Within HSE, interstitial tantalum in α-Si$_3$N$_4$ (remark: a lower state may be missing; this method missed its lab check on levels) is found to have a zero-phonon line (ZPL) for electron capture at q = +2 of 3.40 eV, a lattice relaxation energy for electron capture by the +2 charge state of 0.56 eV, an average vibrational quantum for electron capture by a centre of charge +2 of 84 meV, a S (Huang–Rhys, lower bound) for e⁻ capture at q = +2 of 6.7, a classical barrier for nonradiative electron capture in the +2 charge state of 3.57 eV and an emission peak energy for radiative electron capture in charge state +2 of 2.84 eV.

the Si–N bond-breaking step in wet etching of silicon nitride by aqueous HF$_2$⁻ (SiH-NH at one corner of a Si$_4$(NH)$_6$ cage cluster, H at the others) (extra explicit waters: 3, etchant: 1 M, mechanism: associative) was studied in ωB97M-V/SMD//B3LYP-D4 (remark: this method missed its lab check), where its reactant-complex free energy at 25 °C, referenced to the free reactants equals 28.7 kJ/mol, its ΔG$_{TS1}$ relative to the sum of the isolated reactants (Si–F bond making, T = 25 °C) equals 33.5 kJ/mol, its G$_{rel}$ of the intermediate (adduct, 25 °C, separated reactants as reference) equals -26.1 kJ/mol and its ΔG of the product complex vs. separated reactants (25 °C) equals -90.8 kJ/mol.

an isolated neutral F–Na atom pair (lowest potential curve found, separated-atom asymptote set to zero) was studied in scalar-relativistic CCSD(T) (remark: not checked against measurements; less sure, as one determinant describes the pair poorly), where its interatomic potential at 0.125 Å equals 5308.7 eV.

Within HISS, the N_O defect in a-In-Ga-O (In/Ga = 2/1) (relative to half a molecule each of N$_2$ and O$_2$, electron chemical potential at the CBM, O site with original nearest neighbours Ga at 1.86, 1.94 Å and In at 2.26 Å) (remark: a learned potential made the glass; not checked against measurements, and a related check on crystals missed; one site in one model) is found to have a defect formation energy E^f[X^q] for q = +1 of 5.42 eV and a defect formation energy E^f[X^q] for q = -1 of 3.61 eV.

Within scalar-relativistic LDA, an isolated neutral Co–Te atom pair (for the lowest-energy unrestricted determinant found) (remark: unlike r2SCAN's) is found to have a net number of unpaired electrons at 1.4 Å of 1 and a net number of unpaired electrons at 1.5 Å of 1.

An unsupported 3.98-nm-thick nanosheet with (0001) faces, made of MoP (P-6m2) (25 atomic layers, Mo-terminated on both sides, T = 300 K, transport along [1-100]) was studied in RPBE on rescaled r2SCAN geometries (remark: not checked against measurements), where its ballistic conductance per unit width G/W equals 30.2 G₀/nm, its area-normalized ballistic conductance equals 0.586 ×10¹⁵ S/m², its per-area ballistic conductance ratio (G/A)/(G/A)_bulk equals 0.981 and its ratio of electrical conductivity to that of the bulk for a common constant relaxation time equals 0.747.

A Ga atom (neighbours O at 1.80, 1.85, 1.87 and 1.99 Å; nearest metal Zn at 2.86 Å; 2.53 Å from the defect) at an O vacancy (charge +2; the missing O was bonded to 1 In, 1 Ga and 1 Zn; nearest metals In at 1.8 Å, Zn at 2.1 Å, Ga at 2.5 Å, Zn at 2.8 Å and Zn at 3.1 Å) in amorphous InGaZnO4 of low density (5.24 g/cm³) was studied in HSE06 on r2SCAN geometries (remark: such values missed their lab check; a learned potential made the glass; includes a lasting rearrangement of the glass), where its ⁷¹Ga QCC (C_Q) equals 35.0 MHz and its η$_Q$ equals 0.61.

H at the (20-21)[1-210] symmetric tilt grain boundary in hcp Ru (one solute atom per 0.72 nm²) was studied in RPBE (remark: the same calculation in r2SCAN missed its lab check), where its energy change on moving the solute from an interstitial site in bulk Ru to the most stable segregation site equals -0.23 eV.